Computed values

CsRb3AuI2Cl (space group Pm, monoclinic) | HSE06 (remark: doubtful: it includes the strain energy of another functional's geometry) | energy of mixing from Rb4AuI2Cl and Cs4AuI2Cl in the P2/m structure: 2.157 meV/atom